* tetragonal rutile SnO₂, pair made of an O vacancy and an O vacancy, charge +2: r2SCAN (remark: the vacancy's electrons may be shared out unevenly) Bader charge of Sn (mean over 2 atoms 1.6 Å from the defect's centre) 1.91 e, Bader charge of O (mean over 4 atoms 2.6 Å from the defect's centre) -1.26 e, Bader charge of Sn (mean over 2 atoms 3.6 Å from the defect's centre) 2.46 e, Bader charge of O (mean over 8 atoms 3.9 Å from the defect's centre) -1.27 e
* α-cristobalite SiO₂(101) with OSiMe3 and OH coverages of 2.4 and 2.4 nm⁻², Sn atom (in C4H12N2Sn, which has no bond to the surface; bonded to 2 N) of reacted Sn(NMe2)4 (split into C4H12N2Sn (with no bond to the surface), C2H6N (on Si) and C3H9N (with CH3 from the slab, with no bond to the surface)), coverage 0.61 per nm²: r2SCAN on r2SCAN+rVV10 geometries (remark: one of several forms of this termination; other products may be lower) Bader charge of Sn (ground state) 1.16 e, Bader charge of Sn (with the core hole, counting its charge) 1.54 e, adsorbate's gain of Bader electrons with the core hole (which overstates the charge transfer) 0.13